Relaxed structures from a DFT study of the Ga vacancy at the P core of the 30° Shockley partial in GaP (F-43m)

They can include metastable forms and reference structures, such as a clean host or a free molecule. Learned potentials proposed many of the starting structures, and made any amorphous part.

The defect in the dipole's cell (Ga287P288, charge -1), relaxed in r2SCAN:
575
Lattice="20.6184 -18.908 0.9328 19.5518 18.908 -0.8187 0 0 15.4207" pbc="T T T"
P 12.02 9.058 -0.35
Ga 27.617 9.803 -0.273
P 16.517 5.889 -0.179
Ga 25.43 6.66 -0.194
P 18.743 9.034 -0.156
P 25.405 9.017 -0.196
Ga 14.264 9.83 -0.226
P 14.3 12.197 -0.197
P 21.049 2.738 -0.068
Ga 16.55 3.526 -0.115
Ga 23.268 3.522 -0.092
P 23.211 5.881 -0.143
Ga 18.749 6.67 -0.145
Ga 20.973 9.82 -0.148
P 20.998 12.184 -0.11
Ga 16.545 12.975 -0.123
Ga 23.224 12.974 -0.136
Ga 21.148 0.38 0.043
P 16.622 15.336 -0.037
P 23.321 15.336 -0.04
Ga 18.871 16.136 -0.009
Ga 14.462 0.369 0.093
Ga 25.819 -2.745 0.226
P 12.248 -0.37 0.211
Ga 12.406 -2.71 0.33
P 30.433 -3.44 0.386
Ga 10.285 -6.038 0.508
Ga 30.414 -5.826 0.476
P 8.063 -6.768 0.571
P 10.223 -3.706 0.621
Ga 5.995 -2.739 0.7
Ga 32.707 -2.698 0.827
P 6.204 -0.397 0.926
Ga 3.989 0.396 0.982
P 39.681 -0.404 1.071
Ga 37.472 0.397 1.124
P 32.883 -0.354 1.232
P 4.112 2.767 1.162
Ga 6.372 3.545 1.233
P 6.4 5.917 1.317
Ga 33.171 3.597 1.444
P 33.203 5.946 1.48
Ga 8.647 6.688 1.483
P 10.854 2.684 1.561
P 30.957 2.88 1.611
P 13.127 5.86 1.645
Ga 28.755 6.709 1.613
P 28.74 9.053 1.636
Ga 10.9 9.874 1.552
Ga 13.111 3.469 1.705
P 26.552 5.889 1.725
Ga 15.367 6.656 1.73
P 15.381 9.029 1.713
Ga 24.301 9.802 1.743
Ga 10.381 0.287 1.801
P 17.69 2.74 1.832
P 24.393 2.741 1.838
Ga 19.917 3.521 1.846
Ga 26.605 3.528 1.777
P 19.869 5.882 1.79
Ga 22.095 6.663 1.784
P 22.078 9.025 1.776
Ga 17.619 9.815 1.768
P 17.653 12.181 1.805
P 24.309 12.163 1.776
Ga 19.887 12.973 1.825
P 28.888 -0.389 1.88
Ga 24.517 0.383 1.934
P 19.963 15.335 1.907
Ga 22.198 16.14 1.889
P 15.585 -0.405 2.03
P 22.301 -0.405 1.969
Ga 17.8 0.384 1.987
P 18.031 -16.141 2.125
Ga 20.258 -15.347 2.093
P 20.214 -3.544 2.104
Ga 15.739 -2.756 2.128
Ga 22.44 -2.761 2.106
P 20.307 -12.984 2.167
Ga 15.867 -12.185 2.225
Ga 22.541 -12.198 2.177
P 15.866 -9.829 2.248
P 22.554 -9.834 2.203
Ga 18.087 -9.044 2.205
Ga 24.79 -9.047 2.244
P 18.058 -6.686 2.188
P 24.776 -6.683 2.217
Ga 20.282 -5.902 2.171
P 13.534 -3.559 2.217
P 26.97 -3.529 2.195
Ga 29.207 -2.707 2.237
Ga 30.947 0.621 2.242
Ga 13.602 -5.914 2.266
Ga 27.014 -5.889 2.285
P 29.283 -9.84 2.383
Ga 11.42 -9.107 2.374
P 11.409 -6.764 2.407
P 31.542 -6.653 2.439
P 9.178 -2.831 2.438
Ga 6.987 -6.021 2.526
P 7.11 -3.663 2.579
Ga 33.798 -5.903 2.651
P 33.857 -3.542 2.736
Ga 7.78 0.374 2.7
Ga 36.127 -2.773 2.829
P 2.811 -0.402 2.858
Ga 0.6 0.405 2.914
P 36.36 -0.414 3.031
Ga 34.162 0.362 3.129
P 7.508 2.751 3.166
P 34.26 2.752 3.329
Ga 9.75 3.51 3.439
P 9.78 5.887 3.449
Ga 32.098 6.707 3.431
P 29.857 6.007 3.544
Ga 12.014 6.681 3.547
P 12.023 9.06 3.505
Ga 29.885 3.684 3.55
Ga 14.264 9.835 3.628
Ga 27.625 9.784 3.59
P 14.282 2.711 3.674
P 27.722 2.752 3.698
Ga 16.526 3.502 3.732
P 16.503 5.871 3.672
P 23.215 5.878 3.709
Ga 18.738 6.659 3.708
Ga 25.434 6.66 3.659
P 18.738 9.026 3.698
P 25.406 9.015 3.661
Ga 20.968 9.815 3.707
P 14.293 12.204 3.658
P 20.997 12.182 3.741
Ga 16.537 12.976 3.734
Ga 23.225 12.974 3.718
Ga 27.796 0.37 3.824
P 21.052 2.737 3.78
Ga 23.269 3.519 3.76
P 16.604 15.338 3.824
P 23.326 15.341 3.772
Ga 18.848 16.136 3.843
P 11.992 -0.436 3.879
P 18.968 -0.406 3.898
P 25.596 -0.404 3.9
Ga 14.285 0.344 3.874
Ga 21.178 0.381 3.885
P 21.364 -16.135 4.013
Ga 23.609 -15.348 4.023
Ga 19.086 -2.761 4.021
Ga 16.917 -15.35 4.068
P 16.968 -12.985 4.136
P 23.657 -12.982 4.106
Ga 19.192 -12.197 4.102
P 19.2 -9.833 4.129
Ga 21.429 -9.048 4.126
P 21.406 -6.687 4.107
Ga 16.942 -5.905 4.116
Ga 23.638 -5.905 4.13
P 16.872 -3.551 4.051
P 23.577 -3.546 4.057
Ga 25.809 -2.754 4.09
Ga 12.378 -2.734 4.106
Ga 25.899 -12.193 4.167
P 25.92 -9.822 4.186
Ga 14.755 -9.054 4.187
P 14.728 -6.7 4.176
P 28.174 -6.653 4.239
P 30.447 -3.436 4.238
P 12.546 -9.86 4.276
Ga 28.164 -9.031 4.287
Ga 10.256 -6.008 4.326
Ga 30.419 -5.824 4.33
P 10.175 -3.636 4.273
P 8.054 -6.779 4.451
Ga 6.009 -2.73 4.55
P 6.299 -0.376 4.582
Ga 32.744 -2.729 4.669
Ga 4.029 0.397 4.743
Ga 31.013 0.618 4.724
P 39.62 -0.403 4.926
Ga 37.413 0.4 5.001
P 4.117 2.765 5.01
P 33.07 -0.409 5.077
Ga 6.37 3.554 5.072
P 6.4 5.921 5.171
Ga 33.191 3.601 5.281
P 33.211 5.948 5.34
Ga 8.647 6.685 5.342
P 30.992 2.863 5.428
Ga 10.9 9.873 5.407
P 10.918 2.669 5.466
P 13.141 5.876 5.505
Ga 28.752 6.714 5.498
P 28.741 9.055 5.508
Ga 13.156 3.499 5.577
Ga 26.597 3.533 5.614
P 19.869 5.879 5.641
P 26.548 5.893 5.582
Ga 15.381 6.664 5.586
Ga 22.094 6.659 5.635
P 15.384 9.033 5.566
P 22.072 9.018 5.631
Ga 17.621 9.816 5.622
Ga 24.293 9.794 5.598
P 24.29 12.15 5.636
P 29.061 -0.34 5.727
P 17.693 2.738 5.675
P 24.386 2.741 5.694
Ga 19.92 3.518 5.694
P 17.653 12.18 5.655
Ga 19.885 12.972 5.674
P 19.962 15.335 5.745
Ga 22.197 16.145 5.719
P 15.589 -0.407 5.776
P 22.282 -0.407 5.836
Ga 17.808 0.38 5.784
Ga 24.488 0.383 5.813
Ga 20.245 -15.343 5.948
P 18.015 -16.139 5.982
P 20.301 -12.98 6.023
Ga 22.535 -12.191 6.031
P 18.057 -6.686 6.047
Ga 20.28 -5.902 6.028
P 13.515 -3.573 6.016
P 20.211 -3.545 5.963
P 26.991 -3.511 6.049
Ga 15.725 -2.758 5.953
Ga 22.435 -2.762 5.964
Ga 11.154 0.328 5.962
Ga 15.872 -12.182 6.079
P 15.867 -9.826 6.108
P 22.552 -9.826 6.058
Ga 18.088 -9.043 6.063
Ga 24.79 -9.039 6.102
P 24.782 -6.674 6.074
Ga 13.605 -5.928 6.102
Ga 27.023 -5.876 6.14
Ga 29.235 -2.675 6.087
P 29.283 -9.842 6.241
Ga 11.419 -9.106 6.208
P 11.409 -6.761 6.214
P 31.539 -6.654 6.297
Ga 6.949 -5.989 6.392
Ga 9.136 -2.892 6.37
Ga 33.793 -5.903 6.515
P 6.946 -3.643 6.469
P 33.844 -3.54 6.614
P 2.809 -0.394 6.642
Ga 36.11 -2.763 6.694
Ga 0.599 0.403 6.723
Ga 7.083 0.399 6.68
P 36.291 -0.399 6.924
P 7.465 2.736 7.019
P 9.154 -0.602 7.059
Ga 34.077 0.421 7.05
P 34.246 2.786 7.197
Ga 9.76 3.462 7.322
P 9.765 5.854 7.303
Ga 32.091 6.714 7.287
Ga 29.894 3.579 7.387
P 29.874 5.936 7.393
Ga 12.006 6.671 7.405
P 12.018 9.053 7.36
Ga 27.618 9.817 7.443
P 14.355 2.742 7.535
P 27.704 2.768 7.544
P 16.525 5.895 7.529
Ga 25.432 6.661 7.517
P 25.408 9.019 7.515
Ga 14.264 9.827 7.483
P 14.297 12.195 7.511
Ga 27.87 0.416 7.62
P 21.049 2.738 7.635
Ga 16.577 3.536 7.589
Ga 23.269 3.522 7.616
P 23.212 5.881 7.565
Ga 18.755 6.671 7.564
P 18.739 9.032 7.554
Ga 20.966 9.813 7.563
P 20.976 12.173 7.598
Ga 16.541 12.973 7.585
Ga 23.196 12.959 7.575
P 23.227 15.318 7.647
P 18.93 -0.401 7.748
P 25.651 -0.391 7.73
Ga 14.603 0.393 7.738
Ga 21.149 0.379 7.742
P 16.617 15.335 7.668
Ga 18.863 16.136 7.693
P 12.449 -0.44 7.801
P 21.358 -16.137 7.86
Ga 16.915 -15.344 7.93
Ga 23.599 -15.343 7.868
P 16.849 -3.542 7.897
P 23.581 -3.538 7.911
Ga 19.069 -2.756 7.871
Ga 25.816 -2.743 7.938
P 16.966 -12.979 7.996
P 23.652 -12.978 7.955
Ga 19.19 -12.193 7.96
Ga 25.895 -12.195 8.021
P 19.2 -9.829 7.987
P 25.918 -9.824 8.042
Ga 14.746 -9.051 8.045
Ga 21.429 -9.044 7.983
P 14.714 -6.693 8.033
P 21.407 -6.682 7.964
Ga 16.93 -5.9 7.971
Ga 23.64 -5.897 7.985
Ga 12.484 -2.8 7.98
P 12.528 -9.84 8.137
Ga 28.162 -9.033 8.143
P 28.17 -6.655 8.096
P 30.435 -3.44 8.099
Ga 10.313 -6.067 8.175
Ga 30.415 -5.826 8.188
P 10.345 -3.753 8.155
P 8.07 -6.75 8.292
Ga 5.876 -2.783 8.415
Ga 32.711 -2.699 8.538
P 5.922 -0.41 8.543
Ga 3.777 0.423 8.648
P 39.667 -0.403 8.769
Ga 37.461 0.396 8.829
P 32.89 -0.354 8.946
P 4.071 2.775 8.871
Ga 6.344 3.544 8.936
P 6.389 5.912 9.028
Ga 33.172 3.6 9.159
P 33.203 5.951 9.2
Ga 8.643 6.672 9.197
P 9.223 -0.609 9.326
P 10.98 2.707 9.314
P 30.96 2.879 9.323
Ga 28.755 6.719 9.325
P 28.742 9.065 9.349
Ga 10.898 9.869 9.262
Ga 13.207 3.532 9.428
P 13.158 5.898 9.358
P 26.553 5.894 9.437
Ga 15.395 6.68 9.442
P 15.388 9.044 9.424
P 17.71 2.748 9.541
P 24.391 2.744 9.549
Ga 26.605 3.532 9.488
P 19.877 5.888 9.5
Ga 22.101 6.667 9.494
P 22.079 9.027 9.486
Ga 17.624 9.822 9.48
Ga 24.3 9.807 9.451
P 17.648 12.185 9.516
P 24.301 12.164 9.483
Ga 19.879 12.971 9.537
P 28.89 -0.388 9.592
Ga 24.51 0.385 9.645
Ga 19.932 3.528 9.555
P 19.938 15.332 9.619
Ga 22.163 16.135 9.605
P 15.645 -0.398 9.719
P 22.291 -0.401 9.68
Ga 11.312 0.382 9.662
Ga 17.847 0.391 9.686
P 18.023 -16.142 9.833
Ga 20.247 -15.344 9.801
P 20.202 -3.539 9.815
Ga 15.761 -2.755 9.838
Ga 22.431 -2.758 9.817
P 20.302 -12.981 9.877
Ga 15.866 -12.18 9.939
Ga 22.534 -12.194 9.886
P 22.55 -9.83 9.913
Ga 18.084 -9.04 9.918
P 18.052 -6.68 9.902
P 24.774 -6.679 9.929
Ga 20.276 -5.898 9.883
P 13.56 -3.563 9.928
P 26.969 -3.526 9.906
Ga 29.207 -2.705 9.948
P 15.862 -9.822 9.965
Ga 24.785 -9.042 9.956
Ga 13.607 -5.919 9.975
Ga 27.012 -5.886 9.995
Ga 9.204 -2.893 10.035
Ga 30.951 0.62 9.953
P 29.282 -9.851 10.094
Ga 11.417 -9.08 10.09
P 11.403 -6.732 10.122
P 31.542 -6.656 10.15
Ga 6.962 -5.961 10.232
P 6.988 -3.612 10.282
Ga 33.798 -5.906 10.362
P 33.861 -3.543 10.448
Ga 7.228 0.388 10.354
Ga 36.134 -2.774 10.543
P 2.743 -0.405 10.579
Ga 0.552 0.404 10.633
P 36.371 -0.415 10.75
Ga 34.17 0.36 10.845
P 7.51 2.715 10.847
P 34.262 2.751 11.041
Ga 32.095 6.727 11.146
Ga 9.792 3.458 11.18
P 9.773 5.853 11.152
P 12.02 9.055 11.216
Ga 29.887 3.688 11.26
P 29.858 6.011 11.253
Ga 12.012 6.674 11.262
Ga 14.263 9.835 11.341
Ga 27.631 9.829 11.293
P 14.344 2.75 11.4
P 27.723 2.755 11.408
Ga 16.574 3.532 11.45
P 16.524 5.894 11.386
P 23.221 5.887 11.421
Ga 18.755 6.673 11.421
Ga 25.44 6.675 11.37
P 18.744 9.035 11.409
P 25.416 9.034 11.369
Ga 20.972 9.819 11.418
P 14.292 12.203 11.371
Ga 16.538 12.977 11.449
Ga 23.217 12.972 11.427
Ga 27.795 0.372 11.534
P 21.055 2.743 11.495
Ga 23.272 3.526 11.472
P 20.993 12.182 11.452
P 16.609 15.338 11.543
P 23.282 15.334 11.497
P 18.962 -0.398 11.628
P 25.593 -0.401 11.61
Ga 14.484 0.396 11.618
Ga 21.175 0.384 11.604
Ga 18.857 16.136 11.571
P 21.344 -16.136 11.723
Ga 23.583 -15.338 11.736
Ga 19.08 -2.755 11.74
P 12.271 -0.411 11.676
Ga 16.919 -15.35 11.781
P 16.968 -12.984 11.849
P 23.646 -12.975 11.816
Ga 19.192 -12.196 11.815
P 19.199 -9.832 11.841
Ga 21.427 -9.047 11.838
P 21.403 -6.685 11.818
Ga 16.936 -5.897 11.833
Ga 23.635 -5.901 11.841
P 16.861 -3.54 11.781
P 23.573 -3.543 11.766
Ga 12.43 -2.764 11.844
Ga 25.806 -2.751 11.799
Ga 25.89 -12.192 11.878
P 25.917 -9.822 11.894
Ga 14.751 -9.041 11.905
P 14.719 -6.684 11.901
P 28.173 -6.652 11.946
P 30.449 -3.437 11.948
P 12.537 -9.834 11.997
Ga 28.161 -9.03 11.993
Ga 10.264 -5.897 12.038
Ga 30.419 -5.825 12.04
P 8.069 -6.726 12.143
P 10.226 -3.523 12.07
Ga 5.955 -2.772 12.253
P 6.186 -0.412 12.345
Ga 32.747 -2.73 12.38
Ga 31.016 0.617 12.435
Ga 3.963 0.397 12.465
P 39.634 -0.404 12.672
Ga 37.423 0.396 12.729
P 4.1 2.764 12.709
P 33.073 -0.41 12.789
Ga 6.358 3.534 12.775
P 6.397 5.908 12.867
Ga 33.192 3.603 12.99
P 33.212 5.951 13.047
Ga 8.642 6.688 13.038
P 30.993 2.863 13.137
Ga 10.898 9.872 13.117
P 10.946 2.704 13.184
P 13.152 5.893 13.217
Ga 28.753 6.726 13.203
P 28.74 9.07 13.209
Ga 13.176 3.521 13.291
Ga 26.598 3.538 13.324
P 26.55 5.899 13.292
Ga 15.389 6.677 13.298
Ga 22.099 6.666 13.348
P 15.39 9.043 13.278
P 22.08 9.027 13.341
Ga 17.628 9.823 13.334
Ga 24.302 9.809 13.307
P 24.307 12.167 13.341
P 29.062 -0.34 13.435
P 17.7 2.745 13.401
P 24.387 2.745 13.406
Ga 19.926 3.524 13.412
P 19.875 5.885 13.356
P 17.661 12.187 13.37
Ga 19.895 12.978 13.391
Ga 17.811 0.386 13.536
Ga 24.486 0.385 13.526
P 19.984 15.34 13.475
Ga 22.228 16.145 13.465
P 15.592 -0.396 13.573
P 22.28 -0.405 13.553
Ga 11.165 0.365 13.611
P 18.017 -16.141 13.696
Ga 20.245 -15.346 13.667
P 20.302 -12.982 13.736
Ga 22.535 -12.192 13.748
Ga 20.279 -5.901 13.741
P 20.211 -3.543 13.677
Ga 22.435 -2.76 13.677
Ga 15.721 -2.75 13.7
Ga 15.873 -12.18 13.791
P 15.867 -9.824 13.82
P 22.553 -9.828 13.769
Ga 18.088 -9.042 13.774
Ga 24.79 -9.039 13.811
P 18.055 -6.683 13.76
P 24.782 -6.674 13.782
Ga 13.595 -5.898 13.833
Ga 27.023 -5.876 13.848
P 13.502 -3.542 13.8
P 26.991 -3.511 13.757
Ga 29.235 -2.675 13.795
P 29.281 -9.841 13.941
Ga 11.408 -9.058 13.928
P 11.385 -6.699 13.942
P 31.539 -6.654 14.007
Ga 6.968 -5.955 14.091
Ga 9.165 -2.751 14.113
Ga 33.793 -5.903 14.228
P 6.994 -3.609 14.161
P 33.845 -3.54 14.327
Ga 36.112 -2.763 14.41
P 2.877 -0.397 14.42
Ga 7.208 0.389 14.364
Ga 0.649 0.397 14.47
P 9.287 -0.503 14.645
P 36.293 -0.4 14.644
P 7.466 2.747 14.713
Ga 34.078 0.42 14.763
P 34.248 2.785 14.906
Ga 9.737 3.505 15.022
P 9.757 5.886 14.995
Ga 32.09 6.715 14.99
Ga 29.893 3.581 15.094
P 29.873 5.939 15.098
Ga 12.002 6.676 15.115
Ga 27.872 0.416 15.328
P 14.326 2.729 15.255
P 27.705 2.768 15.253
P 25.654 -0.392 15.438
P 18.929 -0.401 15.485
P 21.372 -16.14 15.574
Ga 23.614 -15.353 15.589
Ga 16.918 -15.346 15.643
P 16.857 -3.543 15.624
P 23.585 -3.54 15.62
Ga 19.074 -2.757 15.591
P 16.968 -12.982 15.705
P 23.66 -12.985 15.668
Ga 19.192 -12.195 15.672
Ga 25.903 -12.202 15.729
P 19.203 -9.832 15.696
P 25.921 -9.829 15.747
Ga 21.431 -9.046 15.694
P 14.712 -6.69 15.748
P 21.411 -6.685 15.673
Ga 16.93 -5.9 15.685
Ga 23.643 -5.899 15.695
P 12.527 -9.838 15.836
Ga 14.745 -9.048 15.755
Ga 28.162 -9.034 15.849
P 28.17 -6.655 15.803
